First-principles data

Compound, Space group, System, Functional, Remark, Valence band maximum below the vacuum level [eV]
α-PbO2-type germania (021), "Pbcn, no. 60", -, PBEsol, -, 8.12
Cs2GeO2, P-1, (011) surface, r²SCAN+rVV10, -, 2.34
CdInF5, C2/c, (110) surface, r2SCAN, -, 9.31
chalcopyrite zinc tin arsenide (110), -, -, r²SCAN+rVV10, -, 5.07
Nd3NSe3, Pnma, (100) surface, r²SCAN+D4, 4f levels left out, 5.11
KMgAs (001), "P4/nmm, no. 129", -, r²SCAN+rVV10, -, 2.14
calcium selenite (CaSeO3), "P2_1/c, no. 14", (100)-oriented surface, r2SCAN, -, 6.26
SrSm2FeSe5, I4/mcm, (112) surface, r2SCAN, 4f levels left out, 4.97
KZnSb, P63/mmc, (0001) surface, r2SCAN, -, 1.46
CsSbO3 (0001), "R-3, no. 148", -, r²SCAN+rVV10, -, 3.84
Ba5In4Te4S7 (010), "Imm2, no. 44", -, r²SCAN+rVV10, -, 5.80
BaZnB2O5 (001), "C2, no. 5", -, r2SCAN, -, 4.31
SnGeO4 (11-1), "P2_1/c, no. 14", -, r2SCAN, -, 7.93
Mg2Al2S5 (0001), "P-3m1, no. 164", -, r²SCAN+rVV10, -, 5.57
monocalcium aluminate (CaAl2O4), "Pna2_1, no. 33", (110)-oriented surface, r2SCAN, -, 5.86
SrFe2(P2O7)2 (112), "P-1, no. 2", -, r2SCAN, -, 7.86
strontium zinc tantalate (Sr3ZnTa2O9), "P-3m1, no. 164", (01-12)-oriented surface, r2SCAN, -, 5.86
zinc molybdate (ZnMoO4), "C2/m, no. 12", (110)-oriented surface, r2SCAN, -, 7.43
TaNbO4 (001), "C2/m, no. 12", -, r2SCAN, -, 5.51
Zn2TeS (102), "I-42d, no. 122", -, r²SCAN+rVV10, -, 5.77
KLaSiS4 (001), "P2_1, no. 4", -, r2SCAN, -, 4.65
β-aluminium telluride (001), -, -, r²SCAN+rVV10, -, 5.23
BaMg6O(AsO4)4 (11-20), "R-3m, no. 166", -, r2SCAN, -, 6.18
ferric titanate (Fe2TiO5), "C2/c, no. 15", (10-1)-oriented surface, r2SCAN, -, 6.58
Mg2ZnO3, Cmc21, (010) surface, r2SCAN, -, 5.65
GePN3, Cc, (010) surface, r2SCAN, -, 5.30
ZnMnSi2O6 (010), "P2_1/c, no. 14", -, r²SCAN+U, -, 6.27
MgCdTe2 (11-20), "P3m1, no. 156", -, r²SCAN+rVV10, -, 5.81
K2PbIn2O6 (001), "Cmcm, no. 63", -, r2SCAN, -, 2.64
C6O2F4, P21/c, (100) surface, r²SCAN+rVV10, -, 7.46
ZnGeTeO6 (11-24), "P-31c, no. 163", -, r2SCAN, -, 6.80
In2BiP, I-42d, (110) surface, r²SCAN+rVV10, -, 4.79